{"compound": "a-InGaZnO4 at a low density of 5.53 g/cm³", "system": "Ga atom (bonded to 5 O; 2.69 Å from the defect) at interstitial H (charge +1; as a hydroxyl; nearest metals Zn at 2.5 Å, In at 2.6 Å, Zn at 2.6 Å, Ga at 2.7 Å and Zn at 2.9 Å)", "method": "DFT-r2SCAN", "remark": "not checked against measurements; a learned potential made the glass; the structure isn't a minimum in HSE06; includes a lasting rearrangement of the glass; without the cell's charged background, about 0.2 eV higher per unit of positive charge; with the core hole its sign may differ", "initial-state Ga 1s binding-energy shift (relative to its element's mean in the defect-free film) [eV]": 0.06, "initial-state Ga 1s binding-energy shift (relative to the same atom without the defect) [eV]": 0.13}
{"compound": "amorphous ternary oxide containing indium and gallium in a mole ratio of 1 to 2", "system": "Ga atom (bonded to 5 O; 2.93 Å from the defect) at interstitial H (charge -1; as a hydroxyl; nearest metals Ga at 2.3 Å, Ga at 2.5 Å, In at 2.7 Å, Ga at 2.9 Å and In at 3.1 Å)", "method": "DFT-r2SCAN", "remark": "not checked against measurements; a learned potential made the glass; metals trap two of the electrons, and in HSE06 such forms are almost never as stable as charge +1; without the cell's charged background, about 0.2 eV higher per unit of positive charge; with the core hole its sign may differ", "initial-state Ga 1s binding-energy shift (relative to its element's mean in the defect-free film) [eV]": -0.31, "initial-state Ga 1s binding-energy shift (relative to the same atom without the defect) [eV]": 0.00}
{"compound": "amorphous mixed oxide of indium, gallium and zinc in the atomic proportions 2:2:1", "system": "Ga atom (bonded to 5 O; 3.99 Å from the defect) at interstitial H (charge -1; as H on metal; nearest metals Zn at 1.6 Å, In at 2.0 Å, In at 3.3 Å, Ga at 3.4 Å and In at 3.6 Å)", "method": "DFT-r2SCAN", "remark": "not checked against measurements; a learned potential made the glass; usually not the lowest form at this charge; includes a lasting rearrangement of the glass; without the cell's charged background, about 0.2 eV higher per unit of positive charge; with the core hole its sign may differ", "initial-state Ga 1s binding-energy shift (relative to its element's mean in the defect-free film) [eV]": -0.19, "initial-state Ga 1s binding-energy shift (relative to the same atom without the defect) [eV]": 0.02}
{"compound": "amorphous In-Ga-Zn oxide (In:Ga:Zn = 2:1:2)", "system": "Ga atom (neighbours O at 1.84, 1.91, 2.07 and 2.15 Å; H at 1.68 Å; nearest metal Zn at 2.94 Å; 1.68 Å from the defect) at an O vacancy holding one H (charge -1; as H on metal; the missing O was bonded to 1 In, 1 Ga and 1 Zn; nearest metals Ga at 1.9 Å, Zn at 1.9 Å, In at 2.2 Å, In at 3.5 Å and Ga at 3.5 Å)", "method": "DFT-r2SCAN", "remark": "not checked against measurements; a learned potential made the glass; it may ionize in a larger cell; metals trap two of the electrons, and in HSE06 such forms are almost never as stable as charge +1; without the cell's charged background, about 0.2 eV higher per unit of positive charge; with the core hole its sign may differ", "initial-state Ga 1s binding-energy shift (relative to its element's mean in the defect-free film) [eV]": 0.47, "initial-state Ga 1s binding-energy shift (relative to the same atom without the defect) [eV]": 0.52}